DFT results

Crystal & Symmetry & Case & Theory & Remark & Result \\
\hline
gaseous BiCl2 & - & name: bismuth dichloride & ωB97M-V//ωB97X-D3(BJ) & - & change in the cation's energy on relaxing from the neutral's geometry -0.11 eV; change in the anion's energy on relaxing from the neutral's geometry -0.35 eV \\
isolated neutral Hf–W diatomic system & - & spin-polarized (unrestricted), lowest state found & scalar-relativistic Hartree-Fock & unlike r2SCAN's & net number of unpaired spins (0.45 Å apart) 4; net number of unpaired spins (0.5 Å apart) 2; net number of unpaired spins (1.5 Å apart) 2; net number of unpaired spins (1.8 Å apart) 4; net number of unpaired spins (2 Å apart) 4 \\
Nb_5 cluster supported on a WSe₂ monolayer & - & lowest-energy structure found, unreacted with the surface & rev-vdW-DF2 & the same calculation in r2SCAN+rVV10 missed its lab check & binding energy per atom against isolated adatoms (positive if bound) 2.78 eV; energy to detach one atom as an isolated adatom 4.09 eV; energy per atom relative to the bulk metal 2.57 eV; energy to split into adsorbed clusters of 3 and 2 atoms 4.82 eV \\
an isolated pair of neutral Ca atoms & - & lowest electronic state found, relative to the separate atoms & scalar-relativistic PBE0 & not checked against measurements & interaction energy (1.8 Å apart) 6.908 eV; interaction energy (2 Å apart) 4.181 eV; interaction energy (2.2 Å apart) 2.809 eV; interaction energy (2.4 Å apart) 2.028 eV; interaction energy (2.6 Å apart) 1.535 eV; interaction energy (2.8 Å apart) 0.983 eV \\
KCu4Sb2 & R-3m & r2SCAN structure & PBEsol + Boltzmann transport with a constant relaxation time & the same calculation in r2SCAN missed its lab check on Hall coefficients for a constant mean free path; the mean Hall coefficient's sign depends on the scattering that is assumed; so anisotropic that a polycrystal's value can lie far from the mean; numerically unsure, as it hardly conducts in one direction & ordinary weak-field Hall coefficient at 295 K (negative if electron-like) (field along a) -4.62 ×10⁻¹⁰ m³/C; ordinary weak-field Hall coefficient at 295 K (negative if electron-like) (field along c) 3.72 ×10⁻¹⁰ m³/C; ordinary weak-field Hall coefficient at 295 K (negative if electron-like) (averaged over directions) -1.84 ×10⁻¹⁰ m³/C \\
amorphous multicomponent oxide with In, Ga and Zn cations in a mole ratio of 3:1:2 & - & Zn atom (bonded to 5 O at 1.97 to 2.15 Å), defect-free quenched configuration #7 & HSE06 on r²SCAN geometries & such values missed their lab check; a learned potential made the glass & quadrupole coupling C_Q of ⁶⁷Zn -16.5 MHz \\
ZrO₂ with an amorphous structure & - & one He atom, transition state at a single cell's bottleneck: centre to nearest atom of the empty glass 1.29 Å, ring composition 3 Zr and 3 O, shortest guest–glass separation He···O 1.98 Å & r²SCAN+rVV10 & a learned potential made the glass; bonds of the glass change & harmonic wavenumber of the guest with the glass held still (highest mode) 810 cm-1; harmonic wavenumber of the guest with the glass held still (2nd highest mode) 710 cm-1 \\
α-quartz SiO2 & P3221 & F on O's site next to F on O's site, charge -1, spin 1/2, about C1 symmetry, nucleus: Si with 4 O at 1.58 to 1.63 Å, 3.14 Å from the atom with the most spin & PBEsol on HSE06 geometries & this charge is never the stable one & net spin on the atom (in its Voronoi cell) 0.010 electrons \\
gaseous MoF2(NH2) & - & name: amidodifluoromolybdenum & ωB97M-V//ωB97X-D3(BJ) & - & ground-state spin multiplicity 4 \\
atomic H adsorbed on Ni-terminated δ-Ni2Si(100) (axes b < a < c) precovered with 1.9 (EtCp) per nm² & - & 1.57 nm² cell & optB88-vdW//rev-vdW-DF2 & the same calculation in rev-vdW-DF2 missed its lab check on clean surfaces; the clean surface's cell may differ in width & change in adsorption energy from the clean surface (positive if weaker) 0.00 eV \\
wurtzite-type Al₀.₈₃Sc₀.₁₇N with yttrium substituted on 4.17% of the cation sites & - & fully relaxed, single Al₃₈Sc₈Y₂N₄₈ SQS & GGA-PBEsol & the same calculation in r2SCAN+rVV10 missed its lab check & electromechanical coupling kt² 13.8 % \\
non-crystalline Ga-Zn oxide of metal composition Ga:Zn = 5:1 & - & O atom (bonded to 3 Ga; 3.10 Å from the defect) at an O vacancy holding two H (charge 0; as two H on metals; the missing O was bonded to 3 Ga; nearest metals Ga at 1.6 Å, Ga at 2.0 Å, Ga at 2.1 Å, Ga at 3.5 Å and Ga at 3.5 Å) & r²SCAN & not checked against measurements; a learned potential made the glass; with the core hole its sign may differ & initial-state O 1s binding-energy shift (relative to its element's mean in the defect-free film) -0.13 eV; initial-state O 1s binding-energy shift (relative to the same atom without the defect) -0.34 eV \\
β-Si3N4(0001) with 6.0 OH and 6.0 NH per nm² & - & etch step (*N)2(*NH)Si(OH) + HCl(g) → (*N)(*NH)SiCl(OH) + *NH (HCl breaking the Si-N back bond (to *N)), 1.50 nm² cell & transition-state theory on HSE06-D3(BJ)//r²SCAN+rVV10 & r2SCAN+rVV10 missed its lab check on barriers; the surface is metastable, as it has a lower form & log10 of the rate of crossing the barrier in s⁻¹ (from the gas at 1 Torr, per free site, 25 °C) -42.0; log10 of the rate of crossing the barrier in s⁻¹ (from the gas at 1 Torr, per free site, 250 °C) -23.0; log10 of the rate of crossing the barrier in s⁻¹ (from the gas at 1 Torr, per free site, 600 °C) -12.8; log10 of the rate constant of crossing the barrier in s⁻¹ (from the adsorbed state, 25 °C) -37.7; log10 of the rate constant of crossing the barrier in s⁻¹ (from the adsorbed state, 250 °C) -16.3; log10 of the rate constant of crossing the barrier in s⁻¹ (from the adsorbed state, 600 °C) -4.9 \\
aqueous equilibrium [Ce(H2O)8]³⁺ + NO3⁻ ⇌ [Ce(NO3)(H2O)8]²⁺ & - & ligand, in any protonation state: nitrate & LC-ωPBE-D3(BJ)/SMD//B3LYP-D4 with no outer waters & the same calculation in ωB97M-V/SMD missed its lab check; the method's mean absolute error on like measurements is 8.8 log units & log10 of the binding constant at 25 °C -0.8 \\
formation of the MoO⁺/NH₂⁻ ion pair in electron collisions with free MoO(NH₂) molecules & - & - & CCSD(T)//ωB97X-D3(BJ) & not checked against measurements; some of this molecule's thresholds have a large triples correction; a ground state's spin is unsure & thermochemical threshold energy at 0 K 10.74 eV \\
gaseous GaClI & - & name: chloroiodogallium & r²SCAN-D4//ωB97X-D3(BJ) & not checked against measurements & vertical ionization energy 8.77 eV; adiabatic ionization energy 7.85 eV; adiabatic electron affinity 2.99 eV \\